DFT results

Task: estimate the PET-OMat-S (machine-learned potential) result for Al2CuIr2MnZr2 (Fmm2, #42).
Answer: B_0 162 GPa

Q: What does MACE-MPA-0 (machine-learned potential) give for TaCr8 (I4/mmm, #139)?
A: The B_0 is 226 GPa.

Q: What does LDA give for Kr (krypton) (Fm-3m, #225)?
A: The B_0 is 7 GPa.
Experimentally, Kr (solid, Fm-3m) has a bulk modulus of 3.44 GPa.

Q: What does r2SCAN give for CuGdOSe (P4/nmm, #129)?
A: The B_0 is 89 GPa.

Task: estimate the SevenNet-0 (machine-learned potential) result for VMo3 (Fm-3m).
Answer: B_0 257 GPa

Q: What does r2SCAN give for Al4SbSe3 (I4/mmm, #139)?
A: The B_0 is 70 GPa.

Q: What does PET-MAD-S 1.6 (machine-learned potential) give for PdNb2S4 (C2/m, #12)?
A: The B_0 is 87 GPa.

Task: estimate the PET-OMAD-S (machine-learned potential) result for Ge4Si7C (Pm, #6).
Answer: B_0 90 GPa